First-principles data

| crystal | case | method | remark | ⁶⁷Zn quadrupolar coupling constant C_Q [MHz] |
|---|---|---|---|---|
| amorphous InGaZnO4 of low density (5.24 g/cm³) | Zn atom (bonded to 3 O at 1.85 to 1.91 Å), defect-free, quenched sample 1 | HSE06 on r²SCAN geometries | such values missed their lab check; a learned potential made the glass | 53.4 |